Simulation summary

tungsten sulfide W2S3 (P2_1/m)
functional: r2SCAN
average bond length from W to its 8 closest atoms: 2.560 Å